Calculations on YAuAgIn (F-43m) with HSE06 yield a calculated band gap of 0.00 eV.

Calculations on SiPtO4 (P2/m, No. 10) with HSE06 yield a calculated band gap of 1.89 eV.